{"compound": "In diffusion along the bcc Mo Σ3[11̄0](112) STGB", "method": "r2SCAN meta-GGA", "remark": "this method missed its lab check", "energy barrier for migration along [11̄0] of the pair formed by In on a Mo site and a Mo vacancy [eV]": 1.73, "energy barrier for migration along [111̄] of the pair formed by In on a Mo site and a Mo vacancy [eV]": 1.50}